## tetragonal La2CoZnIn (space group P4/mmm)
r²SCAN results
electrons per atom (filled shells, La 5d): 2.4
band centre from the Fermi level (filled shells, La 5d): -1.96 eV
electrons per atom (filled shells, La 4f): 0.2
band centre from the Fermi level (filled shells, La 4f): -1.19 eV
electrons per atom (filled shells, Co 3d): 8.0
band centre from the Fermi level (filled shells, Co 3d): -1.72 eV

## cubic calcium fluorotitanate (space group Fm-3m)
r2SCAN + SOC results
valence spin splitting: 0.00 meV
valence spin splitting coefficient α: 0.00 eV Å
conduction spin splitting: 0.00 meV
conduction spin splitting coefficient α: 0.00 eV Å